Calculated properties

According to r2SCAN+rVV10, P6/mmm BaAg5(0001) on Cm ScAl3N4(010) [wurtzite (11-20)] (remark: this method failed a lab check: work of separation) has a W<sub>sep</sub> of 1.11 J m⁻². At the r2SCAN+rVV10 level, I-42d MgGeAs2(110) on P63mc CdS(10-10) shows a W<sub>sep</sub> of 0.71 J m⁻², a shortest nearest-neighbor distance across the interface of 2.29 Å and an interfacial dipole of -0.19 eV. At the r2SCAN+rVV10 level, Pnnm OsP2(010) on P63/mmc MoSe2(0001) shows a W<sub>sep</sub> of 0.42 J m⁻², a shortest nearest-neighbor distance across the interface of 3.22 Å and an interfacial dipole of 0.12 eV. At the r2SCAN+rVV10 level, a film of Cu<sub>3</sub>Sn(001) [Pmmn] on BeTe(100) [F-43m] (remark: this method failed a lab check: work of separation) shows a W<sub>sep</sub> of 0.92 J m⁻².